Computed values

According to RPBE on r2SCAN geometries, the recoil ejection of TiO from the surface of TiN(100), initially bare, with N swapped for 2 O at 5.6 nm⁻² (kick along the outward surface normal applied to TiO as a unit, bridging ligands included, 3 Ti-N, 2 Ti-O and 1 O-Ti surface bonds, Ti 1.77 Å beneath the topmost atom, 0.71 nm² supercell, T = 0 K) (remark: not checked against measurements) has an energy required to fully detach neutral TiO without re-optimisation of either fragment of 7.62 eV.
At the RPBE on r2SCAN geometries level, the recoil ejection of I from the surface of Si(100)(2×1) with H–Si–Si–H dimers after replacement of H by I to a coverage of 3.4 × 10¹⁴ atoms/cm² (PKA: outermost I with 1 I–Si bond to the surface, direction: outward normal, cell: 1.18 nm², temperature: 0 K) (remark: the same calculation in r2SCAN missed its lab check on differences between elements' cohesive energies) shows an energy to remove a neutral I atom to infinity without relaxation of 2.75 eV.
At the RPBE on r2SCAN geometries level, the recoil ejection of Cl from the surface of HCl/Ge(100) at a coverage of 1.6 HCl per nm² (starting from the clean p(2×2) buckled-dimer surface) (PKA: outermost Cl with 1 Cl–Ge bond to the surface, direction: outward normal, cell: 1.28 nm², temperature: 0 K) (remark: the same calculation in r2SCAN missed its lab check on differences between elements' cohesive energies) shows an energy to remove a neutral Cl atom to infinity without relaxation of 3.42 eV.
At the PBEsol on r2SCAN geometries level, the recoil ejection of HfCl from the surface of HfO2(-111) (monoclinic), bare then modified, O ⟶ 2 Cl at 0.8 nm⁻² (whole HfCl group kicked away from the surface along its normal, ligands shared with neighbours included, 6 Hf-O and 1 Cl-Hf surface bonds, Hf 2.45 Å below the topmost atom, 1.31 nm² slab cell at 0 K) (remark: not checked against measurements) shows an energy required to fully detach neutral HfCl without re-optimisation of either fragment of 21.51 eV.
At the r2SCAN+rVV10 on r2SCAN geometries level, the recoil ejection of H from the surface of H-capped Si0.5Ge0.5(100)-(2×1) surface (one H per dimer atom) to which 13.1 O per nm² have been added (PKA: outermost H with 1 H–O bond to the surface, direction: outward normal, cell: 1.22 nm², temperature: 0 K) (remark: not checked against measurements) shows an energy to remove a neutral H atom to infinity without relaxation of 5.24 eV.
At the r2SCAN+rVV10 on r2SCAN geometries level, the recoil ejection of O from the surface of copper (111) (clean starting surface, added oxygen coverage 1.5 nm⁻²) (topmost O, bonded to 3 Cu atoms of the slab, initial velocity along the outward normal, 0.66 nm² supercell, T = 0 K) (remark: the same calculation in r2SCAN missed its lab check on differences between elements' cohesive energies) shows an energy to remove a neutral O atom to infinity without relaxation of 4.82 eV.
At the r2SCAN level, the recoil ejection of AlF from the surface of aluminum (110) (clean starting surface, added fluorine coverage 8.9 nm⁻²) (kick along the outward normal to the group AlF as a whole with ligands that it shared with its neighbours, which has 7 Al-Al and 1 F-Al bonds to the surface and whose Al lies 4.31 Å below the highest atom, 0.90 nm² cell at 0 K) (remark: this method missed its lab check on differences between elements' cohesive energies) shows an energy required to fully detach neutral AlF without re-optimisation of either fragment of 4.57 eV.
According to PBEsol on r2SCAN geometries, the recoil ejection of Si from the surface of β-Si3N4(0001) (clean, reconstructed surface) (Si atom 0.66 Å below the topmost atom, with 3 Si-N bonds to the surface, recoil along the outward surface normal, 1.50 nm² cell, 0 K) (remark: not checked against measurements) has an energy to remove a neutral Si atom to infinity without relaxation of 13.82 eV.